According to DFT-PBE, Hf2LaKO6 [Fm-3m, #225] (remark: doubtful) has a hole mass (harmonic mean over directions) of 1.411 m_e.
At the DFT-PBE level, Sr2Cs2Cl3I3 [P-4m2, #115] (remark: doubtful) shows a hole mass (harmonic mean over directions) of 3.367 m_e.
At the DFT (LDA) level, Al2AsPO8 [P222, #16] (remark: doubtful) shows a hole mass (harmonic mean over directions) of 4.445 m_e.
At the DFT-PBE level, fluorite titanium(IV) oxide shows a hole mass (harmonic mean over directions) of 0.571 m_e. As measured, TiO2 (anatase, I41/amd) has a hole mass of 0.8 m_e.
According to DFT-PBE, ordered Zr0.75Ti0.25Se2 [Amm2, #38] has a hole mass (harmonic mean over directions) of 0.273 m_e.
At the DFT-PBE level, HgCdMg2Te4 [Cm, #8] (+2% equibiaxial strain in (010)) shows a hole mass (harmonic mean over directions) of 0.217 m_e, an energy relative to the unstrained cell of 4.901 meV/atom and a mean in-plane stress, positive in tension of 1.133 GPa.
According to DFT-PBE, ZnMgAl4O8 [F-43m, #216] (-2% equibiaxial strain in (111)) (remark: doubtful) has a hole mass (harmonic mean over directions) of 1.068 m_e.
At the PBE+D3(BJ) level, Al4PAs2Sb [Pm, #6] (+2.4% uniaxial strain parallel to [001]) (remark: doubtful) shows a hole mass (harmonic mean over directions) of 0.382 m_e.
At the WC level, cubic potassium tetrahydridoborate [F-43m, #216] (-2% uniaxial strain parallel to [110]) shows a hole mass (harmonic mean over directions) of 1.426 m_e, an energy relative to the unstrained cell of 0.534 meV/atom and a uniaxial stress, positive in tension of -0.476 GPa.
At the DFT (LDA) level, GeSb2S2Te2 [R3m, #160] shows a hole mass (harmonic mean over directions) of 0.303 m_e.
At the DFT-PBEsol level, Zr2LaKO6 [P4/mmm, #123] (remark: doubtful) shows a hole mass (harmonic mean over directions) of 1.583 m_e.
According to DFT (LDA), In3GaZn2O8 [Cm, #8] (remark: doubtful) has a hole mass (harmonic mean over directions) of 0.817 m_e.
At the DFT-PBEsol level, Al2BiLaO6 [P-3m1, #164] shows a hole mass (harmonic mean over directions) of 1.820 m_e.
According to WC, cubic LaAlO3 [Pm-3m] (+3% uniaxial strain along [110], other dimensions held) has a hole mass (harmonic mean over directions) of 0.914 m_e.
At the DFT-PBE level, HfSiC2 [P6_3mc, #186] shows a hole mass (harmonic mean over directions) of 1.351 m_e.
According to DFT-PBE, AlIn2GaO6 [R3] has a hole mass (harmonic mean over directions) of 1.728 m_e.
According to DFT-PBEsol, orthorhombic lanthanum orthotantalate (strained +1.5% in shear between [100] and [010]) (remark: doubtful) has a hole mass (harmonic mean over directions) of 2.344 m_e.
At the PBEsol+D3(BJ) level, InAl5N6 [Cm] (-1.5% uniaxial strain along [100]) shows a hole mass (harmonic mean over directions) of 0.884 m_e.
According to TASK, gallium monoarsenide (GaAs) (biaxially strained by +2% in the (110) plane, cell otherwise fixed) has a hole mass (harmonic mean over directions) of 0.137 m_e. In experiments on unstrained GaAs (F-43m), the hole mass is 0.5 m_e (298 K).
According to DFT (LDA), CuAgO [Cmme, #67] (remark: doubtful: the gap is so narrow that the bands may be inverted) has a hole mass (harmonic mean over directions) of 0.218 m_e.
According to DFT-PBEsol, SnZrBa2O6 [P4/mmm, #123] (remark: doubtful) has a hole mass (harmonic mean over directions) of 1.108 m_e.
According to DFT-PBEsol, NbLaSr2O6 [Pmm2, #25] (+3% equibiaxial strain in (001)) (remark: doubtful) has a hole mass (harmonic mean over directions) of 1.759 m_e.
According to GLLB-SC, tritantalum pentanitride (Ta3N5) [Imm2, #44] (-3% equibiaxial strain in (001)) has a hole mass (harmonic mean over directions) of 0.563 m_e.
At the DFT-PBEsol level, KLaSnTiO6 [F-43m] (remark: doubtful) shows a hole mass (harmonic mean over directions) of 1.200 m_e.